Calculated properties

According to r²SCAN, luberoite (Pt5Se4) (at 300 K) (remark: metallic, and in good metals electrons carry most of the heat; the lattice part leaves out scattering by electrons, so may be too high) has an electronic thermal conductivity by Wiedemann Franz at 300 K (PBEsol) of 33 W/(m K), a lattice thermal conductivity within one 100 nm grain (a) of 6.1 W/(m K), a lattice thermal conductivity within one 100 nm grain (b) of 7.1 W/(m K) and a lattice thermal conductivity within one 100 nm grain (c) of 2.2 W/(m K).
According to r²SCAN, YB12 (yttrium dodecaboride) (space group Fm-3m, #225) (at 300 K) (remark: metallic, and in good metals electrons carry most of the heat; the lattice part leaves out scattering by electrons, so may be too high) has an electronic thermal conductivity by Wiedemann Franz at 300 K of 83 W/(m K), a lattice thermal conductivity of 30 W/(m K), an isotopically pure lattice thermal conductivity of 32 W/(m K), a lattice thermal conductivity in 100 nm grains of 18 W/(m K), a lattice thermal diffusivity of 12 mm²/s, an isochoric heat capacity of 2.63 MJ/(m³ K) and a heat capacity weighted anharmonic linewidth percent of frequency of 0.75. Experimentally, YB12 (Fm-3m) has a thermal conductivity of 27.2 W/(m K) (293 K).
According to r²SCAN, PdSn4 (space group Ccce, #68) (at 300 K) (remark: metallic, and in good metals electrons carry most of the heat; the lattice part leaves out scattering by electrons, so may be too high) has an electronic thermal conductivity by Wiedemann Franz at 300 K (PBEsol) of 32 W/(m K), a lattice thermal conductivity (a) of 2.0 W/(m K), a lattice thermal conductivity (b) of 0.98 W/(m K) and a lattice thermal conductivity (c) of 1.7 W/(m K).
At the r²SCAN level, Fe2P-type Pd2Ge (at 300 K) (remark: metallic, and in good metals electrons carry most of the heat; the lattice part leaves out scattering by electrons, so may be too high) shows an electronic thermal conductivity by Wiedemann Franz at 300 K of 44 W/(m K), a lattice thermal conductivity (a) of 1.0 W/(m K), a lattice thermal conductivity (b) of 1.0 W/(m K) and a lattice thermal conductivity (c) of 1.4 W/(m K).
According to r²SCAN, VAu2 (space group Immm) (at 300 K) (remark: metallic, and in good metals electrons carry most of the heat; the lattice part leaves out scattering by electrons, so may be too high) has an electronic thermal conductivity by Wiedemann Franz at 300 K (PBEsol) of 18 W/(m K), a lattice thermal conductivity (a) of 6.1 W/(m K), a lattice thermal conductivity (b) of 7.3 W/(m K) and a lattice thermal conductivity (c) of 7.4 W/(m K).
At the r²SCAN level, NiAs-type IrSn (space group P63/mmc) (at 300 K) (remark: metallic, and in good metals electrons carry most of the heat; the lattice part leaves out scattering by electrons, so may be too high) shows an electronic thermal conductivity by Wiedemann Franz at 300 K of 75 W/(m K), a lattice thermal conductivity of 6.9 W/(m K), an isotopically pure lattice thermal conductivity of 7.0 W/(m K), a lattice thermal conductivity in 100 nm grains of 5.0 W/(m K), a lattice thermal diffusivity of 3.4 mm²/s, an isochoric heat capacity of 2.06 MJ/(m³ K) and a heat capacity weighted anharmonic linewidth percent of frequency of 1.5.
At the r²SCAN level, VPt (space group P4/mmm, #123) (at 300 K) (remark: metallic, and in good metals electrons carry most of the heat; the lattice part leaves out scattering by electrons, so may be too high) shows an electronic thermal conductivity by Wiedemann Franz at 300 K of 56 W/(m K), a lattice thermal conductivity within one 100 nm grain (a) of 18 W/(m K), a lattice thermal conductivity within one 100 nm grain (b) of 18 W/(m K) and a lattice thermal conductivity within one 100 nm grain (c) of 4.5 W/(m K).
According to r²SCAN, Nb3S4 (space group P63/m, #176) (at 300 K) (remark: metallic, and in good metals electrons carry most of the heat; the lattice part leaves out scattering by electrons, so may be too high) has an electronic thermal conductivity by Wiedemann Franz at 300 K of 1.9 W/(m K), a lattice thermal conductivity (a) of 5.3 W/(m K), a lattice thermal conductivity (b) of 5.3 W/(m K) and a lattice thermal conductivity (c) of 14 W/(m K).